compound, space group, method, result
rhombohedral AlAu2In, R-3m, r2SCAN meta-GGA, interband part of Im ε(ω) at a photon energy of 3 eV 7.3; interband part of Im ε(ω) at a photon energy of 5 eV 4.7
monoclinic P2PuRbS7, P2_1/c, r2SCAN meta-GGA, elastic shear modulus 11.4 GPa; E 29.1 GPa; Poisson's ratio (μ) 0.28; ρ 3.61 g/cc; K 20.9 GPa; universal anisotropy 0.86
SrMg2CrN4, Pmn21, r2SCAN meta-GGA, bulk modulus divided by modulus of rigidity 2.46; longitudinal sound velocity 6.79 km s⁻¹; sound velocity vT (shear mode) 3.48 km s⁻¹; vm 3.90 km s⁻¹; Debye temperature 486 K; minimum lattice contribution to the thermal conductivity 1.3 W/(m·K)
orthorhombic Br5RbSnTl2, Cmcm, r2SCAN+rVV10, distance between the nearest tin and bromine atoms 2.78 Å; distance between the nearest thallium and bromine atoms 3.05 Å; distance between the nearest rubidium and bromine atoms 3.34 Å
tetragonal CuTiZr, P4/mmm, r2SCAN meta-GGA, Fermi-level density of states 0.52 per eV per atom
monoclinic Ba3BiP, P2_1/c, r2SCAN+rVV10, splitting of the top two valence bands 0.00 eV
orthorhombic BiGeLa2, Cmcm, r2SCAN+rVV10, interband part of Im ε(ω) at a photon energy of 3 eV 13; interband part of Im ε(ω) at a photon energy of 5 eV 9.7
monoclinic AsNiRu, P2_1/m, r2SCAN meta-GGA, electron occupation of the 4p subshell per arsenic atom 3.5; EF-referenced center of mass of the occupied As 4p partial DOS -5.63 eV
monoclinic Cu2LaSn2, P2_1/m, r2SCAN meta-GGA, Bader volume averaged over La sites 23.5 Å3; Bader volume averaged over Cu sites 16.9 Å3; Bader volume averaged over Sn sites 25.0 Å3
tetragonal Hf4Ru5Ta, P4/mmm, r2SCAN meta-GGA, Fermi-level density of states 0.38 per eV per atom
orthorhombic As3FLa4, Cmmm, r2SCAN+rVV10, bulk modulus K 65 GPa
monoclinic CeNaNiSe3, P2_1/m, r2SCAN+rVV10, average volume per atom 25.5 Å^3/atom